Simulation summary

At the r2SCAN on r2SCAN+rVV10 geometries level, intact adsorbed Si(nPr)(OMe)3 on α-cristobalite SiO2(101) with 4.9 single silanols per nm² (coverage 0.61 per nm²) shows a ΔVL on adsorption with respect to the adsorbate-free substrate of -0.87 eV.
At the GGA-PBEsol level, the band of the symmetric Mo-O stretch of O bonded to Mo and Zn (one mode per cell) at the reacting site after the step O-H* + MoO2Cl2 → O-MoO2Cl* + HCl on hydroxylated wurtzite ZnO(0001), with 5.6 bridging OH per nm² (1.1 nm² cell) (remark: such values missed their lab check in r2SCAN+rVV10; the slab has an unscreened polarization field; the product may have lower forms) shows a ν̃_harm of 832 1/cm.
According to RPBE//rev-vdW-DF2, CH3NC(CH)N adsorbed on Al/Cu-terminated θ-CuAl2(101) (remark: the same calculation in rev-vdW-DF2 missed its lab check) has a formation energy (gas-phase references: CH4, NH3, H2) of 4.54 eV.
At the r²SCAN level, a Zn atom (bonded to 4 O; 3.02 Å from the defect) at interstitial H (charge +1; as a hydroxyl; nearest metals Ga at 2.4 Å, Zn at 2.4 Å, Zn at 2.5 Å, Zn at 2.9 Å and Zn at 3.0 Å) in amorphous Ga-Zn oxide (Ga:Zn = 1:2) (remark: not checked against measurements; a learned potential made the glass; includes a lasting rearrangement of the glass; without the cell's charged background, about 0.2 eV higher per unit of positive charge; with the core hole its sign may differ) shows an initial-state Zn 1s binding energy relative to the average for zinc in the defect-free film of 0.10 eV and an initial-state contribution to the Zn 1s binding energy shift, referenced to the same atom with no defect present of 0.17 eV.